Calculated properties

We ran GGA-PBEsol on Ruddlesden–Popper Cs2PbCl2I2 and found that its cell volume per atom is 42.6 Å³/atom. We ran vdW-DF3-opt1 on Zr3C2As in P63/mmc and found that its cell volume per atom is 15.0 Å³/atom. We ran r2SCANh on La6IrO12 in R-3 (+1.6% uniaxial strain along [0001]) and found that its cell volume per atom is 16.1 Å³/atom. When MoTi8 in I4/mmm is calculated with r²SCAN, the cell volume per atom is 17.0 Å³/atom. When YTi2N3 in P-3m1 is calculated with vdW-DF2, the cell volume per atom is 11.7 Å³/atom. We ran r2SCAN+SOC on ordered Pd4Te0.5S0.5 in P-4 (-2.4% biaxial strain in the (001) plane) and found that its cell volume per atom is 15.9 Å³/atom. When CoCu8 in I4/mmm is calculated with r2SCAN+rVV10, the cell volume per atom is 11.3 Å³/atom. When sulfuryl chloride in Fdd2 (at 6 GPa) is calculated with vdW-DF-cx, the cell volume per atom is 16.3 Å³/atom. When YZn2Si in Amm2 is calculated with r²SCAN, the cell volume per atom is 17.9 Å³/atom. We ran vdW-DF-cx on Ba2TcH7 in Cm and found that its cell volume per atom is 13.9 Å³/atom. We ran rev-vdW-DF2 on Au2Ga2SSe3 in C2 (remark: doubtful: this method may have relaxed the cell to another structure than the given one) and found that its cell volume per atom is 23.6 Å³/atom. We ran SOGGA11 on Ge2SiC in P-4m2 and found that its cell volume per atom is 16.2 Å³/atom. When Zr2CN in P63/mmc is calculated with BEEF-vdW, the cell volume per atom is 13.0 Å³/atom. When Pt5Cd in Cmmm is calculated with PET-OMAD-S (machine-learned potential), the cell volume per atom is 15.5 Å³/atom. We ran r²SCAN on LaAuOS in Cmme and found that its cell volume per atom is 19.5 Å³/atom. We ran PET-OMAD-S+D3(BJ) (machine-learned potential) on SiSSe in Ima2 (+1% biaxial strain in the (010) plane) (remark: doubtful: it relaxed to a cell whose proportions differ from the given one's by over 8%) and found that its cell volume per atom is 23.8 Å³/atom.